Calculated properties

## SiGe (space group Imm2)
r²SCAN results
lowest zone-center optical phonon frequency (negative if imaginary): 108.4 1/cm

## BaPt2Au4 (space group I4/mmm)
HSE results
lowest zone-center optical phonon frequency (negative if imaginary): 44.73 1/cm

## Ni₂AuSn (space group Cmcm, orthorhombic)
MACE-MPA-0 (machine-learned potential) results
lowest zone-center optical phonon frequency (negative if imaginary): 48.65 1/cm

## Rb₃NaAuICl₂ (space group Pm, monoclinic), applied [100]–[010] shear of +1.5%
r²SCAN results
lowest zone-center optical phonon frequency (negative if imaginary): 28.44 1/cm

## BaMgAu (space group P6̄m2, hexagonal)
GGA-PBEsol results
lowest zone-center optical phonon frequency (negative if imaginary): 56.88 1/cm

## SrNa₂SiS₃Se (space group Cm, monoclinic)
r²SCAN results
lowest zone-center optical phonon frequency (negative if imaginary): 69.85 1/cm
relative permittivity εr (electronic contribution, averaged over directions): 4.284
directionally averaged long-wavelength refractive index: 2.070

## Lu4S4TeSe (space group C2/m)
GGA-PBEsol results
lowest zone-center optical phonon frequency (negative if imaginary): 10.24 1/cm
relative permittivity εr (electronic contribution, averaged over directions): 7.379
directionally averaged long-wavelength refractive index: 2.716

## GePb2C2Sn (space group P3m1)
PET-OMat-S (machine-learned potential) results
lowest zone-center optical phonon frequency (negative if imaginary): 27.40 1/cm

## Ni₃SnN (space group Pm3̄m, cubic), (111) plane strained biaxially by -3%
MACE-MPA-0 (machine-learned potential) results
lowest zone-center optical phonon frequency (negative if imaginary): -53.82 1/cm

## Rb₂H₂Te (space group C2/c, monoclinic), (100) plane strained biaxially by +1.6%
r²SCAN results
lowest zone-center optical phonon frequency (negative if imaginary): -70.99 1/cm
relative permittivity εr (electronic contribution, averaged over directions): 3.260
directionally averaged long-wavelength refractive index: 1.806

## Ca₂H₂O₂ClBr (space group P3m1, trigonal), in the unit cell of Pb₂H₂O₂ClBr
r²SCAN results
lowest zone-center optical phonon frequency (negative if imaginary): 49.61 1/cm
relative permittivity εr (electronic contribution, averaged over directions): 2.709
directionally averaged long-wavelength refractive index: 1.646
birefringence Δn (ne − no): -0.021

## L12 PtPd₃
HSE results
lowest zone-center optical phonon frequency (negative if imaginary): 133.7 1/cm

## LaCuNiP₂ (space group I4̄m2, tetragonal)
GGA-PBEsol results
lowest zone-center optical phonon frequency (negative if imaginary): 90.42 1/cm

## CsNaPdH₂ (space group I4mm, tetragonal)
r2SCAN+D3(BJ)-ATM results
lowest zone-center optical phonon frequency (negative if imaginary): -27.97 1/cm

## Cd2Hg2SSe3 (space group P3m1)
PET-OMAD-S (machine-learned potential) results
lowest zone-center optical phonon frequency (negative if imaginary): 19.70 1/cm
lattice thermal conductivity (κxx + κyy + κzz)/3 at room temperature: 0.870 W/m-K
κL (⊥ c, 300 K): 0.981 W/m-K
lattice thermal conductivity in the c direction at room temperature: 0.648 W/m-K
average lattice thermal conductivity of the isotopically pure crystal at room temperature: 0.877 W/m-K

## Mg₂PtPd (space group I4/mmm, tetragonal)
GGA-PBEsol results
lowest zone-center optical phonon frequency (negative if imaginary): 110.6 1/cm
ρab (phonon-limited, 300 K): 3.435 μΩ cm
e-ph resistivity at room temperature (I ∥ c): 2.274 μΩ cm
total EPC strength λ: 0.122
electronic MFP λe (T = 300 K): 45.77 nm

## MoPt₃ (space group P4/mmm, tetragonal)
r²SCAN results
lowest zone-center optical phonon frequency (negative if imaginary): 75.43 1/cm

## Na₂NiZnO₄ (space group P2/m, monoclinic), uniaxially strained by -1.2% along [100]
GGA-PBEsol results
lowest zone-center optical phonon frequency (negative if imaginary): 141.7 1/cm

## CsTlIn₂Br₄ (space group P2/m, monoclinic)
AM05 results
lowest zone-center optical phonon frequency (negative if imaginary): -26.57 1/cm

## BaLaCu₄ (space group P6/mmm, hexagonal)
HSE results
lowest zone-center optical phonon frequency (negative if imaginary): 53.35 1/cm

## CaNiZn₄ (space group P6̄m2, hexagonal)
GGA-PBEsol results
lowest zone-center optical phonon frequency (negative if imaginary): 91.52 1/cm
ρab (phonon-limited, 300 K): 20.53 μΩ cm
e-ph resistivity at room temperature (I ∥ c): 11.29 μΩ cm
total EPC strength λ: 0.438
electronic MFP λe (T = 300 K): 7.848 nm

## Pb₂ZnSSe₂ (space group P3̄m1, trigonal), in the unit cell of Pb₂SnSSe₂
PET-OMat-S (machine-learned potential) results
lowest zone-center optical phonon frequency (negative if imaginary): -81.68 1/cm

## MgZnSi (space group P6̄2m, hexagonal)
PET-OMAD-S (machine-learned potential) results
lowest zone-center optical phonon frequency (negative if imaginary): 103.8 1/cm

## CaZnCN (space group P4/nmm)
MACE-MPA-0 (machine-learned potential) results
lowest zone-center optical phonon frequency (negative if imaginary): 83.83 1/cm

## BaPdSnSi₂ (space group I4mm, tetragonal), applied [001]–[110] shear of +1.5%
GGA-PBEsol results
lowest zone-center optical phonon frequency (negative if imaginary): 84.98 1/cm

## ordered CdS₀.₂₅Se₀.₇₅ (space group Pmn2₁, orthorhombic)
Stillinger-Weber (force field) results
lowest zone-center optical phonon frequency (negative if imaginary): 76.42 1/cm

## ZrHf₃CN₃ (space group Amm2, orthorhombic)
PET-OMAD-S (machine-learned potential) results
lowest zone-center optical phonon frequency (negative if imaginary): 119.0 1/cm

## InGa3Al3Sb7 (space group R3m)
PET-OMAD-S (machine-learned potential) results
lowest zone-center optical phonon frequency (negative if imaginary): 24.54 1/cm
lattice thermal conductivity (κxx + κyy + κzz)/3 at room temperature: 11.09 W/m-K
κL (⊥ c, 300 K): 12.56 W/m-K
lattice thermal conductivity in the c direction at room temperature: 8.150 W/m-K
average lattice thermal conductivity of the isotopically pure crystal at room temperature: 11.22 W/m-K

## omega-Nb (space group P6/mmm)
GGA-PBEsol results
lowest zone-center optical phonon frequency (negative if imaginary): -172.6 1/cm

## V2SiMoC4 (space group P3m1), -1% biaxial strain in the (0001) plane
PET-MAD-S 1.6 (machine-learned potential) results
lowest zone-center optical phonon frequency (negative if imaginary): 83.53 1/cm

## YAuOSe (space group P4/nmm, tetragonal)
MACE-MPA-0 (machine-learned potential) results
lowest zone-center optical phonon frequency (negative if imaginary): -49.36 1/cm

## Co₂NiCu₃Sn₆ (space group R3̄, rhombohedral), at 16 gigapascals
r²SCAN results
lowest zone-center optical phonon frequency (negative if imaginary): 81.99 1/cm